Computed values

Q: What does r²SCAN+rVV10 give for a t-ZrO$_{2}$ (100) slab in vacuum (P42/nmc, 8 cation layers) (Miller indices referred to a 3.6 × 3.6 × 5.2 Å cell, 1 NH$_{3}$ adsorbed per 37 Å² surface cell on each side) (remark: not checked against measurements; it may have no barrier to the lower form; sensitive to the arrangement of H; only metastable; the k-mesh can miss a band edge)?
A: The ionisation energy (mean of both faces) is 5.67 eV, the electron affinity (mean of both faces) is 1.76 eV and the theoretical band gap (counting any surface states) is 3.9 eV.

Task: estimate the r²SCAN+rVV10 result for a t-HfO$_{2}$ (112) slab in vacuum (P42/nmc, 8 cation layers) (orientation referred to a 3.6 Å × 3.6 Å × 5.2 Å cell, in-plane strain ε$_{xx}$ = ε$_{yy}$ = +3%, uncovered faces) (remark: not checked against measurements; it may have no barrier to the lower form; only metastable; the k-mesh can miss a band edge).
Answer: ionisation energy (mean of both faces) 5.96 eV, electron affinity (mean of both faces) 1.73 eV and theoretical band gap (counting any surface states) 4.2 eV

Task: estimate the r²SCAN+rVV10 result for a t-Hf$_{0.5}$Zr$_{0.5}$O$_{2}$ (001) slab in vacuum (P42/nmc, 6 cation layers) (indices based on a 3.6 × 3.6 × 5.2 Å unit cell, layered Hf/Zr ordering, 4 adsorbed H$_{2}$O per face, 26 Å² surface cell) (remark: the same calculation in HSE06 missed its lab check; it may have no barrier to the lower form; some molecules are loosely bound and turn easily; sensitive to the arrangement of H; only metastable; the k-mesh can miss a band edge).
Answer: ionisation energy (from the bulk band edge, face with the higher vacuum level) 7.59 eV and ionisation energy (from the bulk band edge, face with the lower vacuum level) 7.50 eV